Simulation summary

| compound | symmetry | case | functional | result |
|---|---|---|---|---|
| FePt2Ni | P4/mmm, #123 | (001) plane strained biaxially by +1% | hybrid DFT (HSE06) | magnetic moment 1.4 μB per atom |
| MnRe3Ga4Si4 | I4mm, #107 | - | PET-OMat-S (machine-learned potential) | bulk modulus 179 GPa |
| InPbSb | P6_3mc, #186 | - | PET-MAD-S 1.6 (machine-learned potential) | bulk modulus 34 GPa |
| HgIn4P4Se | R3m, #160 | - | MACE-MPA-0 (machine-learned potential) | formation energy -0.2 eV per atom |
| AlB2N3 | P3m1, #156 | (11-20) plane strained biaxially by +2% | TASK | calculated smallest direct gap 5.270 eV |
| HfZrPd2Cu2Al2 | P-4m2 | - | PET-OMAD-S (machine-learned potential) | elastic constant C44 39.64 GPa; Poisson's ratio (Hill average) 0.401; longitudinal speed of sound in a polycrystal 4.529 km/s; transverse speed of sound in a polycrystal 1.841 km/s; elastic Debye temperature 249.0 K |
| Ta4CN | C2/m | - | hybrid DFT (HSE06) | density of states within about 0.2 eV of the Fermi level 0.343 states/eV per atom |
| NiAg2 | I4/mmm, #139 | - | RPA@r²SCAN | formation energy 0.2 eV per atom |
| CsNa2RhCl6 | R-3, #148 | under 6 GPa pressure | MN12-SX | calculated band gap 4.3 eV |
| Sr2Rh3Sn | R-3m, #166 | - | DFT (r2SCAN) | volume 21 Å³ per atom |
| TaW2B6 | R-3m, #166 | - | N12 | formation energy -0.5 eV per atom |
| Mg3Y2Sc | P4/mmm | - | DFT (PBEsol) | lowest optical phonon at the zone centre (negative if imaginary) 90.31 cm⁻¹ |